Simulation summary

The reaction Si(nBu)(OH)3 → C4H11O3Si* + H* (by O-H scission, opening one of the surface's Si-N bonds; Si(nBu)(OH)3 = butyltrihydroxysilane) on amorphous Si3N4 surface with 4.3 NH2 nm⁻² and 4.3 NH nm⁻² (1.16 nm² supercell) was studied in rev-vdW-DF2//r2SCAN+rVV10 (remark: not checked against measurements; its edge-sharing tetrahedra may be unusually reactive; one patch of a glass that a learned potential made; the slab has a lower form), where its reaction energy to the adsorbed products relative to the separated reactants (annealed surface) equals -1.93 eV. Mg on In's site next to a vacancy of In in bixbyite In2O3 in Ia-3 (charge -1, spin 1/2, on the In site with 6 O at a mean 2.18 Å and the In site with 6 O at a mean 2.19 Å, about C1 symmetry, nucleus: In with 6 O at 2.14 to 2.42 Å, 3.28 Å from the atom with the most spin) was studied in HSE (remark: the isotropic part lacks core polarization), where its smallest-magnitude principal value of the ¹¹⁵In hyperfine tensor equals -29.3 MHz, its intermediate-magnitude principal value of the ¹¹⁵In hyperfine tensor equals -31.0 MHz and its largest-magnitude principal value of the ¹¹⁵In hyperfine tensor equals -31.5 MHz.